Calculated properties

When LaAlO3 (perovskite) ((111) epilayer with 0% biaxial strain, sp. gr. C2/c) is calculated with HSE06 on r2SCAN+rVV10 geometries (remark: not checked against measurements; its symmetry isn't settled), the theoretical Eg is 5.15 eV. When Pca2₁ Hf0.5Zr0.5O2 with 6.25% Ce on the cation sites ((111) film, in-plane biaxial strain 0%, a single quasi-random Hf15Zr15Ce2O64 configuration) is calculated with GGA-PBEsol (remark: not checked against measurements), the theoretical Eg (counting any defect levels) is 2.08 eV. When few-layer MoSe2 (N = 4, stacking order AbA BcB CbC AcA) (registry given bottom first, anions in caps) is calculated with HSE06 on r2SCAN+rVV10 geometries (remark: not checked against measurements), the theoretical Eg is 1.54 eV. When monoclinic ZrO2, space group P21/c, with Ti substituted on 6.25% of the cation sublattice (in-plane lattice fixed to the polar phase's (001) plane at -3% biaxial strain, most stable orientation of this phase, one Zr30Ti2O64 special quasirandom structure) is calculated with r²SCAN (remark: not checked against measurements), the theoretical Eg (counting any defect levels) is 3.55 eV. When w-AlN:In with In at 25% of cation sites, located in every other (0001) cation plane (stress: 0, cell: Al36In12N48, polarization switching: homogeneous, path: via layered hexagonal) is calculated with HSE06 on r2SCAN+rVV10 geometries, the theoretical Eg (at the transition state) is 3.10 eV. When an antiparallel HfSe2/GaSe heterobilayer with AbbA CbA stacking (HfSe2 on top) (stacking notation starts at the bottom, capitals mark anions, common in-plane lattice imposed on the layers) is calculated with HSE06 on r2SCAN+rVV10 geometries (remark: not checked against measurements), the theoretical Eg is 1.28 eV. When an antiparallel bilayer of H-MoTe2 in AbA BaB stacking (sites lettered from the bottom, anions in capitals) is calculated with HSE06 on r2SCAN+rVV10 geometries (remark: not checked against measurements), the theoretical Eg is 1.45 eV. We ran HSE06 on r2SCAN+rVV10 geometries on Ca-doped polar orthorhombic HfO2 (Pca2₁) with Ca on 6.25% of cation sites and charge-compensating vacancies on 3.12% of O sites (stress-free, one Hf30Ca2O62 SQS, most favourable unconstrained ferroelectric reversal path identified in a cell of 32 f.u.) and found that its theoretical Eg (at the transition state) is 5.22 eV. When Cd-doped monoclinic Hf0.5Zr0.5O2 (P21/c) with Cd on 9.38% of cation sites and charge-compensating vacancies on 4.69% of O sites (fully relaxed, single Zr15Hf14Cd3O61 SQS) is calculated with HSE06 on r2SCAN+rVV10 geometries (remark: not checked against measurements), the theoretical Eg (counting any defect levels) is 4.63 eV. When Gd-doped Pbcn HfO2 (6.25 cat.% Gd) with compensating O vacancies on 1.56% of O sites (fully relaxed, single Hf30Gd2O63 SQS) is calculated with HSE06 on r2SCAN+rVV10 geometries (remark: not checked against measurements; 4f levels left out), the theoretical Eg (counting any defect levels) is 4.98 eV. We ran GGA-PBEsol on rock salt AlN with Zn on 16.7% of the cation sites and Ta on 8.33% of the cation sites (stress-free, one quasi-random Al36Zn8Ta4N48 cell) (remark: the same calculation in HSE06 missed its lab check) and found that its theoretical Eg (counting any defect levels) is 0.84 eV. When polar orthorhombic (Pca21) ZrO2 with Y on 6.25% of the cation sites and compensating vacancies on 1.56% of the O sites, with the dopants filling adjacent cation planes in turn, normal to the polar phase's c axis (stress-free, Zr30Y2O63 cell) is calculated with HSE (remark: not checked against measurements), the theoretical Eg (counting any defect levels) is 5.20 eV. When polar orthorhombic (Pca21) HfO2 with Ce on 6.25% of the cation sites ((001) film at +3% biaxial strain, one quasi-random Hf30Ce2O64 cell) is calculated with r2SCAN+rVV10 (remark: not checked against measurements), the theoretical Eg (counting any defect levels) is 2.23 eV. We ran HSE06 on r2SCAN+rVV10 geometries on wurtzite Al0.67Sc0.33N with Be on 4.17% of the cation sites and O on 4.17% of the anion sites (stress-free, one quasi-random Al30Sc16Be2N46O2 cell) (remark: this method missed its lab check) and found that its theoretical Eg (counting any defect levels) is 4.55 eV. When wurtzite GaN co-doped with Zn (25% of cation sites) and Nb (12.5% of cation sites) (fully relaxed, single Ga30Zn12Nb6N48 SQS) is calculated with GGA-PBEsol (remark: the same calculation in HSE06 missed its lab check), the theoretical Eg (counting any defect levels) is 0.86 eV. When polar orthorhombic (Pca21) ZrO2 with Cd on 6.25% of the cation sites and compensating vacancies on 3.12% of the O sites (stress-free, one quasi-random Zr30Cd2O62 cell, lowest unconstrained path found for polarization reversal in 32 formula units) is calculated with HSE06 on r2SCAN+rVV10 geometries, the theoretical Eg (at the transition state) is 4.62 eV.